DFT results

With HSE06, we obtain for Au2In2NiPd3 [Amm2] (remark: doubtful: it includes the strain energy of another functional's geometry) a formation energy of -0.39 eV per atom.
With optB88-vdW, we obtain for Hf2Se6Sn [P-31m] a formation energy of -1.03 eV per atom.